DFT results

At the r2SCAN level, a free-standing 0.46 nm diameter [111] nanowire of Al3Sc (space group Pm-3m) (7 atoms/cell, cell formula Al5Sc2, 300 K, I ∥ wire axis) (remark: not checked against measurements; partly reconstructed from the ideal cut; magnetic here, unlike the bulk, perhaps spuriously; its moments gain little, and may vanish with more k-points; a lower magnetic state may have been missed) shows a ballistic quantum conductance at ΔE_F = -0.2 eV of 1.00 G₀, a ballistic quantum conductance at ΔE_F = -0.1 eV of 1.04 G₀, a ballistic quantum conductance at ΔE_F = +0.1 eV of 1.59 G₀ and a ballistic quantum conductance at ΔE_F = +0.2 eV of 1.86 G₀.
According to LAK + Landauer transport, the asymmetric 35.4° grain boundary (1 -4 1)/(-11 -4 5) (Σ27) in CsCl-type IrAl (remark: the same calculation in r2SCAN missed its lab check on pure metals' clean boundaries; may not be converged) has a Sharvin-corrected specific resistance of 10.3 fΩ m², a mean electron reflectivity seen from the (1 -4 1) grain of 74.3 %, a mean electron reflectivity seen from the (-11 -4 5) grain of 74.6 % and a Landauer conductance per unit area of 0.07264 ×10¹⁵ S/m².
According to LAK on r2SCAN geometries, an O atom (bonded to 1 In, 2 Ga and 1 Zn; 3.45 Å from the defect) at interstitial H (charge -1; as H on metal; nearest metals Ga at 1.6 Å, In at 2.2 Å, Ga at 3.0 Å, Zn at 3.0 Å and Ga at 3.3 Å) in amorphous 2:3:1 indium-gallium-zinc oxide (remark: such values missed their lab check; a learned potential made the glass; usually not the lowest form at this charge; includes a lasting rearrangement of the glass) has a ¹⁷O quadrupolar coupling constant C_Q of 3.88 MHz.
At the rev-vdW-DF2//r2SCAN+rVV10 level, InCl3 adsorbed on clean Ge(100)-(2×2), primitive cell, buckled dimers (molecular adsorbate, areal density 0.78 nm⁻²) (remark: the same calculation in r2SCAN+rVV10 missed its lab check; partly dissociated, with a bond stretched by over 18%; counts from the monomer, though the vapour can be largely dimers; at best metastable, as a reacted form is lower in r2SCAN+rVV10) shows an E_ads (negative for stable adsorption) of -2.44 eV.
At the r2SCAN+rVV10//rev-vdW-DF2 level, gaseous Be2Cl4 in the saturated vapor over solid BeCl2 (chain structure, space group Ibam, 2 formula units per primitive cell) (remark: the same calculation in rev-vdW-DF2 missed its lab check on differences between like compounds; melting and decomposition are ignored) shows a vapour-phase mole fraction at the temperature where the vapour pressure reaches 1 Torr of 0.31.
At the r2SCAN level, P at the coincidence interface of Rh(111) with cubic (3C) SiC(111) terminated by Si (one solute per 0.75 nm² of interface, lattice-matched at 4:3 surface cells with a 30° twist, mismatch strain of 0.7% and 0.7% taken up by SiC) (remark: this method missed its lab check; an idealized interface, with no sites tried inside the SiC; the conductor would break within itself first; includes a transfer of charge that parted faces wouldn't have) shows a Rice-Wang embrittlement energy per solute atom, signed negative for embrittlers and positive for cohesion enhancers, solute ending up on the SiC fracture surface of -1.00 eV and an areal change in work of separation caused by the solute (negative if embrittling), solute on the SiC fracture surface of -0.21 J/m².
According to RPBE, Au_5 on θ-TaN(0001) terminated by 1 ML NH at the next N sites (before reaction with the surface) (remark: the same calculation in r2SCAN+rVV10 missed its lab check; a larger cell may hold a lower, longer shape; the program warned about an electronic state; an idealized termination) has an energy of the heaped or upright form less the flat-lying form of 0.50 eV.
At the PBEsol level, a single Cu adatom on Cu(111) (remark: the same calculation in r2SCAN+rVV10 missed its lab check on metal adatoms) shows an E_ad, free-atom reference (negative for exothermic adsorption) of -3.116 eV.
At the rev-vdW-DF2 level, the reaction Ir(CH3C(O)CC(CH3)O)(acac)2* → Ir(acac)2* + CH3C(O)CC(CH3)O* on Ir(111) (acac: acetylacetonate) shows a d(Ir–O) at the transition state for the bond being cleaved of 3.27 Å, a magnitude of the imaginary frequency at the transition state in the rigid-slab approximation of 91 cm-1, a net charge on the adsorbate at the saddle point (Bader partitioning) of -1.03 e and a zero-point energy contribution to the forward activation barrier of -0.04 eV.
At the PBEsol level, wurtzite Al0.83Sc0.17N doped with 12.5% Lu on the cation sites (zero stress, one Al34Sc8Lu6N48 SQS supercell, best unconstrained minimum-energy path found for switching 48 f.u.) (remark: not checked against measurements) shows a polarization reversal barrier of 56.3 meV per formula unit.
According to r2SCAN+rVV10, an O atom (in C4O4W; bonded to C and W) of the adsorbed product of the step W(CO)5* → W(CO)4* + CO* (earlier: W(CO)6 dissociates at its bond to CO) on clean Mo(110) (coverage 0.89 × 10¹⁴ cm⁻²) (remark: the product may have lower forms) has a bonded O–C distance of 1.31 Å, a bonded O–W distance of 2.05 Å and a vertical position with respect to the top non-H surface atom prior to adsorption of 2.8 Å.
At the PBEsol level, zinc blende AlN with Cr on 41.7% of the cation sites (stress-free, one quasi-random Al28Cr20N48 cell) (remark: the same calculation in HSE06 missed its lab check; an electronic state is unsure; a structure has almost no gap, so the k-mesh may be too coarse) shows a calculated E_g (counting any defect levels) of 0.00 eV.